AlInLa (P63/mmc) by PET-OMat-S (machine-learned potential) => polycrystalline shear modulus in the Voigt-Reuss-Hill approximation 36.61 GPa, Hill Young's modulus E_H 89.26 GPa, c11 121.4 GPa, c12 31.37 GPa, c13 40.16 GPa, c33 50.88 GPa